formula; symmetry; theory; atomic volume [Å³ per atom]
La4Co4Tl; Cmc2_1, orthorhombic; r2SCAN meta-GGA; 24.0